DFT results

When Ca$_{2}$NiPtGa (Cm, monoclinic) is calculated with hybrid DFT (HSE06), the calculated electronic band gap is 0.00 eV.